Calculated properties

According to r2SCAN meta-GGA, La2Ir4SnGe3 (P-4m2) has an orbital-resolved DOS at EF for Ge 4p (eV⁻¹ per Ge atom) of 0.29.

At the r2SCAN meta-GGA level, tetragonal Ca5Pd2Bi (No. 140) shows an orbital-resolved DOS at EF for Ca 3d (eV⁻¹ per Ca atom) of 0.38, an orbital-resolved DOS at EF for Pd 4d (eV⁻¹ per Pd atom) of 0.097, an orbital-resolved DOS at EF for Bi 6s (eV⁻¹ per Bi atom) of 0.015 and an orbital-resolved DOS at EF for Bi 6p (eV⁻¹ per Bi atom) of 0.40.

At the r2SCAN meta-GGA level, rhombohedral AuSn2S (No. 166) shows an orbital-resolved DOS at EF for Au 5d (eV⁻¹ per Au atom) of 0.056, an orbital-resolved DOS at EF for Sn 5s (eV⁻¹ per Sn atom) of 0.091, an orbital-resolved DOS at EF for Sn 5p (eV⁻¹ per Sn atom) of 0.45 and an orbital-resolved DOS at EF for S 3p (eV⁻¹ per S atom) of 0.26.

At the r2SCAN meta-GGA level, ScMgTi (P4/nmm) shows an orbital-resolved DOS at EF for Sc 3d (eV⁻¹ per Sc atom) of 0.91 and an orbital-resolved DOS at EF for Ti 3d (eV⁻¹ per Ti atom) of 0.96.

At the r2SCAN meta-GGA level, monoclinic Zr2Co2Ni (No. 15) shows an orbital-resolved DOS at EF for Zr 4d (eV⁻¹ per Zr atom) of 0.82, an orbital-resolved DOS at EF for Co 3d (eV⁻¹ per Co atom) of 0.63 and an orbital-resolved DOS at EF for Ni 3d (eV⁻¹ per Ni atom) of 0.71.

According to r2SCAN meta-GGA, LaOTeS2 (P4/nmm) has an orbital-resolved DOS at EF for La 5d (eV⁻¹ per La atom) of 0.011, an orbital-resolved DOS at EF for La 4f (eV⁻¹ per La atom) of 0.004, an orbital-resolved DOS at EF for O 2p (eV⁻¹ per O atom) of 0.006, an orbital-resolved DOS at EF for Te 5s (eV⁻¹ per Te atom) of 0.017, an orbital-resolved DOS at EF for Te 5p (eV⁻¹ per Te atom) of 0.40 and an orbital-resolved DOS at EF for S 3p (eV⁻¹ per S atom) of 0.14.

At the r2SCAN meta-GGA level, PdPtAg2 (R3m) shows an orbital-resolved DOS at EF for Pd 4d (eV⁻¹ per Pd atom) of 0.70, an orbital-resolved DOS at EF for Pt 5d (eV⁻¹ per Pt atom) of 0.52 and an orbital-resolved DOS at EF for Ag 4d (eV⁻¹ per Ag atom) of 0.036.

At the r2SCAN meta-GGA level, tetragonal TiNi2Si3 (No. 139) shows an orbital-resolved DOS at EF for Ti 3d (eV⁻¹ per Ti atom) of 0.92, an orbital-resolved DOS at EF for Ni 3d (eV⁻¹ per Ni atom) of 0.43 and an orbital-resolved DOS at EF for Si 3p (eV⁻¹ per Si atom) of 0.15.

At the r2SCAN meta-GGA level, tetragonal MgZr4Au5 (No. 123) shows an orbital-resolved DOS at EF for Zr 4d (eV⁻¹ per Zr atom) of 1.18 and an orbital-resolved DOS at EF for Au 5d (eV⁻¹ per Au atom) of 0.12.

According to r2SCAN meta-GGA, orthorhombic MoSnSb (No. 70) has an orbital-resolved DOS at EF for Mo 4d (eV⁻¹ per Mo atom) of 1.33, an orbital-resolved DOS at EF for Sn 5s (eV⁻¹ per Sn atom) of 0.059, an orbital-resolved DOS at EF for Sn 5p (eV⁻¹ per Sn atom) of 0.27, an orbital-resolved DOS at EF for Sb 5s (eV⁻¹ per Sb atom) of 0.037 and an orbital-resolved DOS at EF for Sb 5p (eV⁻¹ per Sb atom) of 0.42.

According to r2SCAN meta-GGA, L21 Co2MnSb has an orbital-resolved DOS at EF for Co 3d (eV⁻¹ per Co atom) of 0.16, an orbital-resolved DOS at EF for Mn 3d (eV⁻¹ per Mn atom) of 0.14, an orbital-resolved DOS at EF for Sb 5s (eV⁻¹ per Sb atom) of 0.031 and an orbital-resolved DOS at EF for Sb 5p (eV⁻¹ per Sb atom) of 0.18.

According to r2SCAN+rVV10, hexagonal CaBi (No. 194) has an orbital-resolved DOS at EF for Ca 3d (eV⁻¹ per Ca atom) of 0.13, an orbital-resolved DOS at EF for Bi 6s (eV⁻¹ per Bi atom) of 0.014 and an orbital-resolved DOS at EF for Bi 6p (eV⁻¹ per Bi atom) of 0.36.

According to r2SCAN meta-GGA, hexagonal CaRu3B2 (No. 191) has an orbital-resolved DOS at EF for Ca 3d (eV⁻¹ per Ca atom) of 0.16, an orbital-resolved DOS at EF for Ru 4d (eV⁻¹ per Ru atom) of 1.09 and an orbital-resolved DOS at EF for B 2p (eV⁻¹ per B atom) of 0.17.

At the r2SCAN meta-GGA level, trigonal Y3AgIn2 (No. 164) shows an orbital-resolved DOS at EF for Y 4d (eV⁻¹ per Y atom) of 0.95, an orbital-resolved DOS at EF for Ag 4d (eV⁻¹ per Ag atom) of 0.089, an orbital-resolved DOS at EF for In 5s (eV⁻¹ per In atom) of 0.035 and an orbital-resolved DOS at EF for In 5p (eV⁻¹ per In atom) of 0.24.

According to r2SCAN meta-GGA, rhombohedral Ca4ZrNb3N8 (No. 166) has an orbital-resolved DOS at EF for Ca 3d (eV⁻¹ per Ca atom) of 0.16, an orbital-resolved DOS at EF for Zr 4d (eV⁻¹ per Zr atom) of 0.33, an orbital-resolved DOS at EF for Nb 4d (eV⁻¹ per Nb atom) of 0.88 and an orbital-resolved DOS at EF for N 2p (eV⁻¹ per N atom) of 0.13.

At the r2SCAN meta-GGA level, orthorhombic NbRuB (No. 51) shows an orbital-resolved DOS at EF for Nb 4d (eV⁻¹ per Nb atom) of 0.73, an orbital-resolved DOS at EF for Ru 4d (eV⁻¹ per Ru atom) of 0.65 and an orbital-resolved DOS at EF for B 2p (eV⁻¹ per B atom) of 0.11.

According to r2SCAN meta-GGA, monoclinic Ca2PdAg (No. 11) has an orbital-resolved DOS at EF for Ca 3d (eV⁻¹ per Ca atom) of 0.33, an orbital-resolved DOS at EF for Pd 4d (eV⁻¹ per Pd atom) of 0.085 and an orbital-resolved DOS at EF for Ag 4d (eV⁻¹ per Ag atom) of 0.022.

At the r2SCAN meta-GGA level, monoclinic Sr2PtAgZn6 (No. 12) shows an orbital-resolved DOS at EF for Sr 4d (eV⁻¹ per Sr atom) of 0.79, an orbital-resolved DOS at EF for Pt 5d (eV⁻¹ per Pt atom) of 0.25, an orbital-resolved DOS at EF for Ag 4d (eV⁻¹ per Ag atom) of 0.051 and an orbital-resolved DOS at EF for Zn 3d (eV⁻¹ per Zn atom) of 0.009.

At the r2SCAN meta-GGA level, rhombohedral SrNiPdZn (No. 160) shows an orbital-resolved DOS at EF for Sr 4d (eV⁻¹ per Sr atom) of 0.31, an orbital-resolved DOS at EF for Ni 3d (eV⁻¹ per Ni atom) of 0.48, an orbital-resolved DOS at EF for Pd 4d (eV⁻¹ per Pd atom) of 0.15 and an orbital-resolved DOS at EF for Zn 3d (eV⁻¹ per Zn atom) of 0.011.

According to r2SCAN meta-GGA, BaCuIn (Pnma) has an orbital-resolved DOS at EF for Ba 5d (eV⁻¹ per Ba atom) of 0.25, an orbital-resolved DOS at EF for Cu 3d (eV⁻¹ per Cu atom) of 0.028, an orbital-resolved DOS at EF for In 5s (eV⁻¹ per In atom) of 0.019 and an orbital-resolved DOS at EF for In 5p (eV⁻¹ per In atom) of 0.20.

At the r2SCAN meta-GGA level, tetragonal PtSn4 (No. 125) shows an orbital-resolved DOS at EF for Pt 5d (eV⁻¹ per Pt atom) of 0.24, an orbital-resolved DOS at EF for Sn 5s (eV⁻¹ per Sn atom) of 0.11 and an orbital-resolved DOS at EF for Sn 5p (eV⁻¹ per Sn atom) of 0.37.

At the r2SCAN meta-GGA level, rhombohedral Ni6ZnP (No. 166) shows an orbital-resolved DOS at EF for Ni 3d (eV⁻¹ per Ni atom) of 0.83, an orbital-resolved DOS at EF for Zn 3d (eV⁻¹ per Zn atom) of 0.010 and an orbital-resolved DOS at EF for P 3p (eV⁻¹ per P atom) of 0.29.

According to r2SCAN+rVV10, tetragonal HgSnPo (No. 129) has an orbital-resolved DOS at EF for Hg 5d (eV⁻¹ per Hg atom) of 0.003, an orbital-resolved DOS at EF for Sn 5s (eV⁻¹ per Sn atom) of 0.004, an orbital-resolved DOS at EF for Sn 5p (eV⁻¹ per Sn atom) of 0.093 and an orbital-resolved DOS at EF for Po 6p (eV⁻¹ per Po atom) of 0.024.

At the r2SCAN meta-GGA level, KYCu2P2 (P-3m1) shows an orbital-resolved DOS at EF for Y 4d (eV⁻¹ per Y atom) of 0.47, an orbital-resolved DOS at EF for Cu 3d (eV⁻¹ per Cu atom) of 0.051 and an orbital-resolved DOS at EF for P 3p (eV⁻¹ per P atom) of 0.12.

At the r2SCAN meta-GGA level, tetragonal Y2ScGa2 (No. 127) shows an orbital-resolved DOS at EF for Y 4d (eV⁻¹ per Y atom) of 0.75, an orbital-resolved DOS at EF for Sc 3d (eV⁻¹ per Sc atom) of 0.82, an orbital-resolved DOS at EF for Ga 4s (eV⁻¹ per Ga atom) of 0.004 and an orbital-resolved DOS at EF for Ga 4p (eV⁻¹ per Ga atom) of 0.36.

At the r2SCAN meta-GGA level, tetragonal Sr2ScAu3Sn4 (No. 115) shows an orbital-resolved DOS at EF for Sr 4d (eV⁻¹ per Sr atom) of 0.18, an orbital-resolved DOS at EF for Sc 3d (eV⁻¹ per Sc atom) of 0.73, an orbital-resolved DOS at EF for Au 5d (eV⁻¹ per Au atom) of 0.11, an orbital-resolved DOS at EF for Sn 5s (eV⁻¹ per Sn atom) of 0.050 and an orbital-resolved DOS at EF for Sn 5p (eV⁻¹ per Sn atom) of 0.39.

At the r2SCAN meta-GGA level, monoclinic V4W2Ga3C3 (No. 15) shows an orbital-resolved DOS at EF for V 3d (eV⁻¹ per V atom) of 1.02, an orbital-resolved DOS at EF for W 5d (eV⁻¹ per W atom) of 0.57, an orbital-resolved DOS at EF for Ga 4s (eV⁻¹ per Ga atom) of 0.009, an orbital-resolved DOS at EF for Ga 4p (eV⁻¹ per Ga atom) of 0.097 and an orbital-resolved DOS at EF for C 2p (eV⁻¹ per C atom) of 0.044.

At the r2SCAN meta-GGA level, monoclinic Nb4Mo2Ga3C3 (No. 15) shows an orbital-resolved DOS at EF for Nb 4d (eV⁻¹ per Nb atom) of 0.61, an orbital-resolved DOS at EF for Mo 4d (eV⁻¹ per Mo atom) of 0.99, an orbital-resolved DOS at EF for Ga 4s (eV⁻¹ per Ga atom) of 0.041, an orbital-resolved DOS at EF for Ga 4p (eV⁻¹ per Ga atom) of 0.14 and an orbital-resolved DOS at EF for C 2p (eV⁻¹ per C atom) of 0.086.

At the r2SCAN meta-GGA level, trigonal Y2Pd4InSn (No. 164) shows an orbital-resolved DOS at EF for Y 4d (eV⁻¹ per Y atom) of 0.67, an orbital-resolved DOS at EF for Pd 4d (eV⁻¹ per Pd atom) of 0.19, an orbital-resolved DOS at EF for In 5s (eV⁻¹ per In atom) of 0.043, an orbital-resolved DOS at EF for In 5p (eV⁻¹ per In atom) of 0.94, an orbital-resolved DOS at EF for Sn 5s (eV⁻¹ per Sn atom) of 0.033 and an orbital-resolved DOS at EF for Sn 5p (eV⁻¹ per Sn atom) of 0.70.

At the r2SCAN meta-GGA level, orthorhombic Ca12MgCu5 (No. 71) shows an orbital-resolved DOS at EF for Ca 3d (eV⁻¹ per Ca atom) of 0.69 and an orbital-resolved DOS at EF for Cu 3d (eV⁻¹ per Cu atom) of 0.048.

At the r2SCAN meta-GGA level, Na3NpTi2S6 (C2/m) shows an orbital-resolved DOS at EF for Np 6d (eV⁻¹ per Np atom) of 0.19, an orbital-resolved DOS at EF for Np 5f (eV⁻¹ per Np atom) of 0.39, an orbital-resolved DOS at EF for Ti 3d (eV⁻¹ per Ti atom) of 2.02 and an orbital-resolved DOS at EF for S 3p (eV⁻¹ per S atom) of 0.095.

At the r2SCAN meta-GGA level, trigonal Ni2InGa2 (No. 164) shows an orbital-resolved DOS at EF for Ni 3d (eV⁻¹ per Ni atom) of 0.37, an orbital-resolved DOS at EF for In 5s (eV⁻¹ per In atom) of 0.034, an orbital-resolved DOS at EF for In 5p (eV⁻¹ per In atom) of 0.19, an orbital-resolved DOS at EF for Ga 4s (eV⁻¹ per Ga atom) of 0.040 and an orbital-resolved DOS at EF for Ga 4p (eV⁻¹ per Ga atom) of 0.19.